First-principles data

When rhombohedral In1 O2 P1 [R-3m, #166] is calculated with SevenNet-l3i5 (machine-learned potential) (remark: doubtful: it relaxed to a cell whose proportions differ from the given one's by over 8%; without LO-TO splitting), the highest optical phonon frequency at Γ is 666 cm-1.
Experiment gives unstrained V3Ir (A15, Pm-3n) a band gap of 0 eV (a metal, no gap). We ran DFT-r2SCAN on A15 V3Ir (+3.6% biaxial strain in (111), no Poisson relaxation) and found that its calculated band gap E_g is 0.0 eV.
When trigonal O6 Pb1 V2 [P-31m, #162] is calculated with SevenNet-l3i5 (machine-learned potential), the elastic stiffness constant C44 is 30.54 GPa, the ν_H is 0.330, the longitudinal wave velocity of the polycrystalline aggregate is 4.843 km/s, the transverse elastic wave velocity in the polycrystal is 2.441 km/s and the Debye temperature from elastic wave velocities is 344.3 K.
We ran DFT-r2SCAN on cubic Ra1 Se1 [Fm-3m, #225] (lattice fixed to that of RaTe) and found that its mean high-frequency relative permittivity is 4.380, its isotropically averaged refractive index n(λ → ∞) is 2.093 and its refractive index difference n_e − n_o is 0.000.
We ran DFT-HSE06 on monoclinic Ba1 S3 Sn1 [C2/m, #12] and found that its volume is 26 Å³/atom.
We ran r2SCAN+D3(BJ)-ATM+SOC on HfTaGa [Ima2] and found that its E_form is -0.4 eV per atom.
We ran DFT-r2SCAN on stannite Ag2CoSnS4 ((100) plane strained biaxially by -1.6%) and found that its frequency of the highest optical mode at Γ in the computed cell is 342.6 cm-1, its maximum atom-resolved spin moment is 2.362 μ_B, its E_strain is 1.798 meV atom⁻¹ and its avg. in-plane stress (+ = tension) is -0.806 GPa.
When Co2CuAl [I4/mmm] is calculated with PET-OMat-S (machine-learned potential), the elastic stiffness constant C44 is 111.6 GPa, the ν_H is 0.325, the longitudinal wave velocity of the polycrystalline aggregate is 5.696 km/s, the transverse elastic wave velocity in the polycrystal is 2.902 km/s and the Debye temperature from elastic wave velocities is 427.4 K.